O vacancy in an m-HfO2(001) stack contacted on both sides by Ti3AlC(001) electrodes, interface 1, m-HfO2 side, 4.9 Å from the electrode's surface plane, site bonded to 3 Hf, 7.5×10¹³ /cm²
functional: r2SCAN
remark: one site in one model
formal charge state of the defect at the electrode's EF: 0.00 e
number of electrons the electrode gains from the defect, from Bader analysis: -0.01
nearest Hf-Hf distance spanning the vacancy: 3.25 Å

V_O in TiN(001)/m-ZrO2(010)/TiN(001) with 5.5×10¹⁴ cm⁻² extra O, interface 2, m-ZrO2 side, 9.7 Å from the electrode's surface plane, site bonded to 4 Zr, 9.2×10¹³ /cm²
functional: LAK
remark: one site in one model
formal charge state of the defect at the electrode's EF: 1 e
number of electrons the electrode gains from the defect, from Bader analysis: 0.37

Mo on Si's site in a stack of amorphous SiO2 between Mo(110) electrodes with 1.8 more O per nm², in amorphous SiO2, 9.1 Å from the outermost electrode layer at interface 1, site with 4 O nearest neighbours, areal density 8.9×10¹³ cm⁻²
functional: HSE06
remark: one site in one model
formal charge state of the defect at the electrode's EF: 0.00 e
number of electrons the electrode gains from the defect, from Bader analysis: -0.03
minimum bond length at the Mo atom (Mo–O bond): 1.86 Å
atoms-in-molecules (AIM) net charge on the molybdenum atom: 2.36 e

interstitial hydrogen in an amorphous HfO2 stack between TiN(111) electrodes, enriched by 5.2 O per nm², 8.9 Å from the electrode's outer plane at interface 1, in the amorphous HfO2, 8.6×10¹³ per cm²
functional: HSE06
remark: one site in one model; the defect moves or rebonds away from this site; includes a false magnetism of the electrode
formal charge state of the defect at the electrode's EF: 0.00 e
number of electrons the electrode gains from the defect, from Bader analysis: 0.01
minimum bond length at the H atom (H–Hf bond): 1.95 Å
atoms-in-molecules (AIM) net charge on the hydrogen atom: -0.59 e

V_O in Pt(111)/a-SiO2/Pt(111), in amorphous SiO2, 8.5 Å from the outermost electrode layer at interface 1, site with 2 Si nearest neighbours, areal density 9.9×10¹³ cm⁻²
functional: LAK
remark: one site in one model; run without spin
formal charge state of the defect at the electrode's EF: 0.00 e
number of electrons the electrode gains from the defect, from Bader analysis: -0.05

V_O in Ru(0001)/a-Al2O3/Ru(0001), in amorphous Al2O3, 5.4 Å from the outermost electrode layer at interface 1, site with 3 Al nearest neighbours, areal density 10.5×10¹³ cm⁻²
functional: HSE06
remark: one site in one model; only metastable here; another charge is nearly as low; includes a false magnetism of the electrode
formal charge state of the defect at the electrode's EF: 1 e
number of electrons the electrode gains from the defect, from Bader analysis: 0.46
nearest Al-Al distance spanning the vacancy: 2.99 Å

an O vacancy in a stack of amorphous HfO2 and amorphous SiO2 between TiN(001) electrodes with 1.7 more O per nm², 6.5 Å from the electrode's outer plane at interface 2 (with the amorphous SiO2), in the amorphous SiO2, at a site bonded to 2 Si, 8.6×10¹³ per cm²
functional: r2SCAN
remark: one site in one model
formal charge state of the defect at the electrode's EF: 0.00 e
number of electrons the electrode gains from the defect, from Bader analysis: -0.01
nearest Si-Si distance spanning the vacancy: 2.41 Å

interstitial O in a stack of amorphous SiO2 between Ru(0001) electrodes with 1.1 more O per nm², 9.4 Å from the electrode's outer plane at interface 1, in the amorphous SiO2, 10.5×10¹³ per cm²
functional: HSE06
remark: one site in one model; includes a false magnetism of the electrode
formal charge state of the defect at the electrode's EF: -1 e
number of electrons the electrode gains from the defect, from Bader analysis: -0.59
minimum bond length at the O atom (O–Si bond): 1.58 Å
atoms-in-molecules (AIM) net charge on the oxygen atom: -1.65 e

substitutional aluminum on the hafnium site in a monoclinic HfO2(010) capacitor with two Mo(110) electrodes and 5.6 extra oxygen atoms per square nanometer, interface 1, m-HfO2 side, 8.0 Å from the electrode's surface plane, site bonded to 7 O, 9.4×10¹³ /cm²
functional: r2SCAN
remark: one site in one model
formal charge state of the defect at the electrode's EF: -1 e
number of electrons the electrode gains from the defect, from Bader analysis: -0.36
atoms-in-molecules (AIM) net charge on the aluminum atom: 2.60 e
minimum bond length at the Al atom (Al–O bond): 1.85 Å

La on Al's site in a stack of amorphous Al2O3 between TiN(001) electrodes, 8.5 Å from the electrode's outer plane at interface 1, in the amorphous Al2O3, at a site bonded to 4 O, 8.6×10¹³ per cm²
functional: r2SCAN
remark: one site in one model; includes another atom's leaving its site
formal charge state of the defect at the electrode's EF: 0.00 e
number of electrons the electrode gains from the defect, from Bader analysis: -0.01
atoms-in-molecules (AIM) net charge on the lanthanum atom: 2.16 e
minimum bond length at the La atom (La–O bond): 2.27 Å

Al_Zr defect in an MIM stack of orthorhombic Hf0.5Zr0.5O2 between W(001) electrodes, host: orthorhombic Hf0.5Zr0.5O2, site coordination: 7 O, separation from the outer electrode plane at interface 2: 8.0 Å, density: 7.5×10¹³ cm⁻²
functional: LAK
remark: one site in one model
formal charge state of the defect at the electrode's EF: -1 e
number of electrons the electrode gains from the defect, from Bader analysis: -0.23
atoms-in-molecules (AIM) net charge on the aluminum atom: 2.60 e

substitutional H_O in the a-Al2O3-based stack between Mo(110) electrodes, O excess 6.2 nm⁻², in amorphous Al2O3, 9.1 Å from the outermost electrode layer at interface 1, site with 3 Al nearest neighbours, areal density 8.9×10¹³ cm⁻²
functional: LAK
remark: one site in one model
formal charge state of the defect at the electrode's EF: 1 e
number of electrons the electrode gains from the defect, from Bader analysis: 0.49
atoms-in-molecules (AIM) net charge on the hydrogen atom: -0.80 e

V_O in Ru(0001)/a-HfO2/Ru(0001), in amorphous HfO2, 5.5 Å from the outermost electrode layer at interface 1, site with 3 Hf nearest neighbours, areal density 10.5×10¹³ cm⁻²
functional: LAK
remark: one site in one model; the defect moves or rebonds away from this site; includes another atom's leaving its site
formal charge state of the defect at the electrode's EF: 2 e
number of electrons the electrode gains from the defect, from Bader analysis: 0.84

V_O defect in a stack of a-Ta2O5 sandwiched between TiN(001) electrodes, with added O at an areal density of 5.2 nm⁻², in amorphous Ta2O5, 8.6 Å from the outermost electrode layer at interface 1, site with 3 Ta nearest neighbours, areal density 8.6×10¹³ cm⁻²
functional: LAK
remark: one site in one model
formal charge state of the defect at the electrode's EF: 2 e
number of electrons the electrode gains from the defect, from Bader analysis: 0.66

O vacancy in a sandwich of amorphous Al2O3 between TaN(001) electrodes, in amorphous Al2O3, 7.1 Å from the outermost electrode layer at interface 1, site with 3 Al nearest neighbours, areal density 8.0×10¹³ cm⁻²
functional: LAK
remark: one site in one model
formal charge state of the defect at the electrode's EF: 0.00 e

La_Hf in TiN(111)/o-Hf0.5Zr0.5O2/TiN(111) (O excess of 5.6 nm⁻²), host: orthorhombic Hf0.5Zr0.5O2, site coordination: 7 O, separation from the outer electrode plane at interface 1: 7.7 Å, density: 6.3×10¹³ cm⁻²
functional: r2SCAN
remark: one site in one model; the oxide holds a little charge at the Fermi level; another charge is nearly as low
formal charge state of the defect at the electrode's EF: -1 e

Hf site occupied by Al in a stack of amorphous HfO2 between two TaN(001) contacts with an extra 4.8 O per nm², in amorphous HfO2, 9.7 Å from the outermost electrode layer at interface 1, site with 7 O nearest neighbours, areal density 8.0×10¹³ cm⁻²
functional: HSE06
remark: one site in one model
formal charge state of the defect at the electrode's EF: -1 e
number of electrons the electrode gains from the defect, from Bader analysis: -0.46
minimum bond length at the Al atom (Al–O bond): 1.8 Å
atoms-in-molecules (AIM) net charge on the aluminum atom: 2.58 e

V_O in a stack of (010) m-HfO2 between Pt(111) electrodes, interface 2, m-HfO2 side, 9.7 Å from the electrode's surface plane, site bonded to 3 Hf, 9.4×10¹³ /cm²
functional: HSE06
remark: one site in one model; includes a false magnetism of the electrode
formal charge state of the defect at the electrode's EF: 2 e
number of electrons the electrode gains from the defect, from Bader analysis: 0.83
nearest Hf-Hf distance spanning the vacancy: 3.64 Å

V_O defect in a stack of a-SiO2 sandwiched between TiN(001) electrodes, with added O at an areal density of 1.7 nm⁻², in amorphous SiO2, 8.3 Å from the outermost electrode layer at interface 2, site with 2 Si nearest neighbours, areal density 8.6×10¹³ cm⁻²
functional: HSE06
remark: one site in one model
formal charge state of the defect at the electrode's EF: 0.00 e
number of electrons the electrode gains from the defect, from Bader analysis: 0.00
nearest Si-Si distance spanning the vacancy: 2.78 Å

interstitial H in a stack of amorphous HfO2 between W(110) electrodes, 8.7 Å from the electrode's outer plane at interface 1, in the amorphous HfO2, 8.8×10¹³ per cm²
functional: r2SCAN
remark: one site in one model
formal charge state of the defect at the electrode's EF: -1 e
number of electrons the electrode gains from the defect, from Bader analysis: -0.31
atoms-in-molecules (AIM) net charge on the hydrogen atom: -0.55 e
minimum bond length at the H atom (H–Hf bond): 1.92 Å

substitutional La at the Al site in an amorphous Al2O3 stack between W(110) electrodes with 6.2 extra O/nm², in amorphous Al2O3, 9.5 Å from the outermost electrode layer at interface 1, site with 5 O nearest neighbours, areal density 8.8×10¹³ cm⁻²
functional: HSE06
remark: one site in one model
formal charge state of the defect at the electrode's EF: 0.00 e
minimum bond length at the La atom (La–O bond): 2.21 Å

oxygen interstitial in an amorphous SiO2 capacitor stack with TaN(001) electrodes and 4.0 additional O atoms per nm², 8.3 Å from the electrode's outer plane at interface 1, in the amorphous SiO2, 8.0×10¹³ per cm²
functional: LAK
remark: one site in one model; the defect moves or rebonds away from this site
formal charge state of the defect at the electrode's EF: -2 e
number of electrons the electrode gains from the defect, from Bader analysis: -0.70
atoms-in-molecules (AIM) net charge on the oxygen atom: -1.69 e